{"formula": "a-Ta2O5", "case": "one Ne atom, deepest energy well in a single cell, centered 3.07 Å from the closest atom of the undisturbed matrix, with a closest contact of 3.07 Å between Ne and O", "xc": "PBE0-D3(BJ) on r2SCAN+rVV10 geometries", "remark": "not checked against measurements; a learned potential made the glass", "binding energy of the dissolved species in the host (free gas as zero, negative if bound) [eV]": -0.13}
{"formula": "tungsten silicide (WSi2)", "sg": "I4/mmm, No. 139", "case": "Be_i center", "xc": "RPBE on r2SCAN geometries", "remark": "not checked against measurements; may not be converged with the cell's size", "solution energy of Be relative to bulk Be [eV]": 2.41}
{"formula": "Nb atom inserted into amorphous Si3N4", "case": "charge q = +4, EF − E_VBM = Eg/2, mean of the per-cell minimum-energy sites", "xc": "PBEsol on r2SCAN geometries", "remark": "not checked against measurements; a learned potential made the glass; the guest binds to a flaw of the glass in some cells; this method may prefer other sites", "solution energy relative to bulk Nb [eV]": 4.65, "E_sol vs. isolated Nb atom [eV]": -3.06}
{"formula": "tantalum(IV) carbide (TaC)", "sg": "Fm-3m, No. 225", "case": "Cr_i center", "xc": "DFT-r2SCAN", "remark": "not checked against measurements", "solution energy of Cr relative to bulk Cr [eV]": 7.33}
{"formula": "BSG oxide with a 4:15 B-to-Si atomic ratio (simulation cell Si30B8O72)", "case": "one He atom, deepest energy well in a single cell, centered 3.28 Å from the closest atom of the undisturbed matrix, with a closest contact of 3.28 Å between He and O", "xc": "r2SCAN+rVV10", "remark": "not checked against measurements; the glass is a bond-switching model", "binding energy of the dissolved species in the host (free gas as zero, negative if bound) [eV]": -0.04, "ZPE term in the dissolution energy [eV]": 0.01}
{"formula": "TiC", "sg": "Fm-3m", "case": "Sn on C's site, rich limits set by the pure elements or spontaneous vacancies, ignoring other compounds", "xc": "PBEsol on r2SCAN geometries", "remark": "not checked against measurements", "dissolution energy of Sn from bulk Sn (Ti-rich) [eV]": 5.73, "dissolution energy of Sn from bulk Sn (C-rich) [eV]": 6.40}
{"formula": "iridium(IV) oxide (IrO2)", "sg": "P42/mnm, No. 136", "case": "K_Ir center, Δμi ≤ 0 and vacancy E_f ≥ 0 as the only bounds on the rich limits, no limits from other compounds", "xc": "optB86b-vdW on r2SCAN geometries", "remark": "not checked against measurements", "dissolution energy of K from bulk K (Ir-rich) [eV]": 2.27, "dissolution energy of K from bulk K (O-rich) [eV]": -0.57}
{"formula": "Al3Ni2", "sg": "P-3m1, No. 164", "case": "In_Ni center, Δμi ≤ 0 and vacancy E_f ≥ 0 as the only bounds on the rich limits, no limits from other compounds", "xc": "RPBE on r2SCAN geometries", "remark": "not checked against measurements", "dissolution energy of In from bulk In (Ni-rich) [eV]": 2.89, "dissolution energy of In from bulk In (Al-rich) [eV]": 1.40}
{"formula": "tantalum heminitride (Ta2N)", "sg": "P-31m, No. 162", "case": "Ir_Ta center, Δμi ≤ 0 and vacancy E_f ≥ 0 as the only bounds on the rich limits, no limits from other compounds", "xc": "optB86b-vdW on r2SCAN geometries", "remark": "not checked against measurements", "dissolution energy of Ir from bulk Ir (Ta-rich) [eV]": 2.62, "dissolution energy of Ir from bulk Ir (N-rich) [eV]": 1.08}
{"formula": "an extra V atom in amorphous Ru80P20", "case": "relaxed from the largest voids, mean over sites", "xc": "DFT-r2SCAN", "remark": "not checked against measurements; a learned potential made the glass", "solution energy relative to bulk V [eV]": -0.49, "solution energy at the transition state of the lowest-barrier hop (bulk V reference) [eV]": 0.59}
{"formula": "Ti2N", "sg": "P42/mnm", "case": "Ir on N's site, rich limits set by the pure elements or spontaneous vacancies, ignoring other compounds", "xc": "RPBE on r2SCAN geometries", "remark": "not checked against measurements", "dissolution energy of Ir from bulk Ir (Ti-rich) [eV]": 2.41, "dissolution energy of Ir from bulk Ir (N-rich) [eV]": 5.96}
{"formula": "titanium monosilicide (TiSi)", "sg": "Pnma, No. 62", "case": "Au_Si center", "xc": "RPBE on r2SCAN geometries", "remark": "not checked against measurements", "solution energy of Au relative to bulk Au and bulk Si [eV]": 1.43}
{"formula": "Ta4N3", "sg": "I4/mmm", "case": "Al on Ta's site, vacancy-ordered rock-salt structure, the lowest of the inequivalent sites", "xc": "optB86b-vdW on r2SCAN geometries", "remark": "not checked against measurements", "solution energy of Al relative to bulk Al and bulk Ta [eV]": 0.85}
{"formula": "zirconium disilicide (ZrSi2)", "sg": "Cmcm, No. 63", "case": "Ta_Zr center", "xc": "optB86b-vdW on r2SCAN geometries", "remark": "not checked against measurements", "solution energy of Ta relative to bulk Ta and bulk Zr [eV]": 1.35}
{"formula": "iridium monosilicide (IrSi)", "sg": "Pnma, No. 62", "case": "Cd_i center", "xc": "RPBE on r2SCAN geometries", "remark": "not checked against measurements; it pushes an atom of Ir off its site", "solution energy of Cd relative to bulk Cd [eV]": 3.35}
{"formula": "niobium subnitride (Nb2N)", "sg": "P-31m, No. 162", "case": "Sn_Nb center", "xc": "RPBE on r2SCAN geometries", "remark": "not checked against measurements", "solution energy of Sn relative to bulk Sn and bulk Nb [eV]": 3.08}
{"formula": "TaSi2", "sg": "P6222", "case": "interstitial Re", "xc": "optB86b-vdW on r2SCAN geometries", "remark": "not checked against measurements", "solution energy of Re relative to bulk Re [eV]": 4.09}
{"formula": "ScAl", "sg": "Pm-3m", "case": "In on Sc's site, rich limits set by the pure elements or spontaneous vacancies, ignoring other compounds", "xc": "optB86b-vdW on r2SCAN geometries", "remark": "not checked against measurements", "dissolution energy of In from bulk In (Sc-rich) [eV]": 1.33, "dissolution energy of In from bulk In (Al-rich) [eV]": 0.37}
{"formula": "RhSi", "sg": "Pnma", "case": "Hf on Si's site, rich limits set by the pure elements or spontaneous vacancies, ignoring other compounds", "xc": "RPBE on r2SCAN geometries", "remark": "not checked against measurements", "dissolution energy of Hf from bulk Hf (Rh-rich) [eV]": -0.35, "dissolution energy of Hf from bulk Hf (Si-rich) [eV]": 1.23}
{"formula": "vanadium(III) nitride (VN)", "sg": "P-6m2, No. 187", "case": "Si_V center", "xc": "RPBE on r2SCAN geometries", "remark": "not checked against measurements", "solution energy of Si relative to bulk Si and bulk V [eV]": 3.67}
{"formula": "rhodium aluminide (RhAl)", "sg": "Pm-3m, No. 221", "case": "I_i center, lowest-energy site, I coordinated by 2 Al and 4 Rh, host Al atoms pushed off their lattice sites, referenced to I2 gas", "xc": "DFT-r2SCAN", "remark": "not checked against measurements; the small cell strains the interstitial, raising its energy", "E_sol (no ZPE) [eV]": 12.53, "heat of solution with zero-point correction [eV]": 12.56}
{"formula": "TiAlN2", "sg": "I41/amd", "case": "Br trapped at a vacancy of N, Br next to 3 Al and 3 Ti and 10 N, including the vacancy's formation, Br taken from HBr with release of H2, removed N referred to the pure element", "xc": "RPBE on rescaled r2SCAN geometries", "remark": "not checked against measurements", "E_sol (no ZPE) [eV]": 7.62, "solution energy E_sol with r²SCAN ZPE [eV]": 7.64}
{"formula": "titanium carbosilicide (Ti3SiC2)", "sg": "P63/mmc, No. 194", "case": "Li_Ti center, energetically preferred site among the inequivalent ones", "xc": "PBEsol on r2SCAN geometries", "remark": "not checked against measurements", "solution energy of Li relative to bulk Li and bulk Ti [eV]": 3.24}
{"formula": "Nb4N3", "sg": "I4/mmm", "case": "Mn on Nb's site, the lowest of the inequivalent sites, rich limits set by the pure elements or spontaneous vacancies, ignoring other compounds", "xc": "PBEsol on r2SCAN geometries", "remark": "not checked against measurements", "dissolution energy of Mn from bulk Mn (Nb-rich) [eV]": 2.02, "dissolution energy of Mn from bulk Mn (N-rich) [eV]": -0.01}
{"formula": "an extra La atom in amorphous Si4O5N2", "case": "charge 0, mean over cells' lowest sites", "xc": "DD-PBE0 on r2SCAN geometries", "remark": "not checked against measurements; a learned potential made the glass; charge or spin leaves the guest in some cells", "E_sol vs. isolated La atom [eV]": -5.12}
{"formula": "titanium diboride (TiB2)", "sg": "P6/mmm, No. 191", "case": "Be_B center, Δμi ≤ 0 and vacancy E_f ≥ 0 as the only bounds on the rich limits, no limits from other compounds", "xc": "DFT-r2SCAN", "remark": "not checked against measurements; may not be converged with the cell's size", "dissolution energy of Be from bulk Be (Ti-rich) [eV]": -0.38, "dissolution energy of Be from bulk Be (B-rich) [eV]": 1.31}
{"formula": "Al3Ru2", "sg": "I4/mmm, No. 139", "case": "C bound to the Ru vacancy, C next to 4 Ru and 1 Al, one Al atom moved from its own site to a site of Ru, including the vacancy's formation, C taken from diamond, removed Ru referred to the pure element", "xc": "PBEsol on rescaled r2SCAN geometries", "remark": "not checked against measurements", "E_sol (no ZPE) [eV]": 3.54}
{"formula": "Ti2CN", "sg": "I41/amd, No. 141", "case": "Os_N center, alloy with an ordered atomic arrangement", "xc": "RPBE on r2SCAN geometries", "remark": "not checked against measurements", "dissolution energy of Os with bulk Os and N2 as reference states [eV]": 8.47}
{"formula": "Zr atom inserted into amorphous Mo2C", "case": "relaxed from the largest voids, site-averaged", "xc": "PBEsol on r2SCAN geometries", "remark": "not checked against measurements; a learned potential made the glass", "solution energy relative to bulk Zr [eV]": 0.05}
{"formula": "Mo atom inserted into amorphous Ta3N5", "case": "net charge 0, mean of per-cell minimum-energy sites", "xc": "HSE06 on r2SCAN geometries", "remark": "not checked against measurements; a learned potential made the glass; charge or spin leaves the guest in some cells", "E_sol vs. isolated Mo atom [eV]": -5.67}
{"formula": "AlTi2N", "sg": "P63/mmc, No. 194", "case": "Ge_i center", "xc": "PBEsol on r2SCAN geometries", "remark": "not checked against measurements", "solution energy of Ge relative to bulk Ge [eV]": 1.71}
{"formula": "zirconium(III) nitride (ZrN)", "sg": "Fm-3m, No. 225", "case": "La_Zr center", "xc": "optB86b-vdW on r2SCAN geometries", "remark": "not checked against measurements", "solution energy of La relative to bulk La and bulk Zr [eV]": 2.05}